Computed values

| Crystal | Space group | Case | Functional | Remark | Result |
|---|---|---|---|---|---|
| HgSSe3Zn3 | Cm | - | PBEsol | - | hole eff. mass (directional harmonic avg.) 0.166 m_0; modulus of rigidity (Hill average) 25.03 GPa; polycrystalline Young's modulus (Hill) 66.41 GPa; polycrystalline Poisson's ratio ν (Hill average) 0.327; isotropic aggregate V_P 4.018 km/s |
| Al8AsB2P2Sb7 | Pm | - | MVS | - | hole eff. mass (directional harmonic avg.) 0.258 m_0 |
| CdK2P2Rb2 | R3m | - | SCAN+rVV10 | doubtful | hole eff. mass (directional harmonic avg.) 2.496 m_0 |
| Ag2AlBS4 | C2 | - | PBEsol | doubtful: it relaxed to a cell whose proportions differ from the given one's by over 8% | hole eff. mass (directional harmonic avg.) 0.838 m_0 |
| As5BiSb2Se4Te8 | Pm | - | MGGAC | - | hole eff. mass (directional harmonic avg.) 0.272 m_0 |
| Ac2S2Te | P-3m1 | - | PBEsol | - | hole eff. mass (directional harmonic avg.) 0.486 m_0; modulus of rigidity (Hill average) 23.37 GPa; polycrystalline Young's modulus (Hill) 61.32 GPa; elastic tensor component C11 86.00 GPa; elastic tensor component C12 49.31 GPa |
| K2CdGeSeS3 | Cm | - | LDA | doubtful | hole eff. mass (directional harmonic avg.) 0.773 m_0 |
| Cd2MgSe5Zn2 | R3m | - | LDA | - | hole eff. mass (directional harmonic avg.) 0.231 m_0 |
| Sc5As3Se3 | Pmm2 | - | PBEsol | doubtful | hole eff. mass (directional harmonic avg.) 1.700 m_0 |
| Br4CsSTa | C2 | - | vdW-DF-cx | - | hole eff. mass (directional harmonic avg.) 1.465 m_0 |
| Be3HgTe3S | R3m | - | PBEsol | - | hole eff. mass (directional harmonic avg.) 0.270 m_0; modulus of rigidity (Hill average) 29.78 GPa; polycrystalline Young's modulus (Hill) 76.63 GPa; highest Γ-point phonon frequency of the simulation cell 494.3 cm^-1; Be3HgTe4–Be3HgS4 mixing energy (P-43m endmembers as reference) 49.33 meV atom⁻¹; polycrystalline Poisson's ratio ν (Hill average) 0.286 |
| LuO3Y | R3c | - | WC | doubtful | hole eff. mass (directional harmonic avg.) 2.140 m_0 |
| Cl6Fr2InSc | Fm-3m | - | PBEsol | - | hole eff. mass (directional harmonic avg.) 0.596 m_0; modulus of rigidity (Hill average) 7.61 GPa; polycrystalline Young's modulus (Hill) 20.42 GPa; elastic tensor component C11 46.06 GPa; elastic tensor component C12 9.17 GPa |
| As4Be2GeSi | I-4 | - | OFR2 | - | hole eff. mass (directional harmonic avg.) 0.215 m_0 |
| As2Ba3O2Se6 | P-3m1 | - | MS1 | doubtful | hole eff. mass (directional harmonic avg.) 0.768 m_0 |
| HfS3Se3Zr2 | Cm | - | r2SCAN-L | - | hole eff. mass (directional harmonic avg.) 0.329 m_0 |
| Mg4ZrTiO8 | P-1 | - | AM05 | - | hole eff. mass (directional harmonic avg.) 0.954 m_0 |
| ZrRhAs | F-43m | - | r2SCAN+rVV10 | - | hole eff. mass (directional harmonic avg.) 0.336 m_0 |
| CdSiSb2 | I-42d | - | LDA | doubtful: the gap is so narrow that the bands may be inverted | hole eff. mass (directional harmonic avg.) 0.046 m_0 |
| AsHRb2Zn | P21/m | - | LDA | doubtful | hole eff. mass (directional harmonic avg.) 1.804 m_0 |
| AlAs4Ga3In2Sb2 | P1 | - | r2SCAN+rVV10 | - | hole eff. mass (directional harmonic avg.) 0.102 m_0; InAl2As2Sb–InGa2As2Sb mixing energy (Cm endmembers as reference) -2.357 meV atom⁻¹ |
| Ga2Se3TeZn | C2 | - | r2SCAN | - | hole eff. mass (directional harmonic avg.) 0.333 m_0 |
| mercury(II) oxide | C2/c | - | PBEsol+D3 | doubtful | hole eff. mass (directional harmonic avg.) 1.149 m_0 |
| CaSn2S5 | Pmmn | sheet, 3 layers | r2SCAN+D3(BJ) | - | hole eff. mass (directional harmonic avg.) 0.725 m_0 |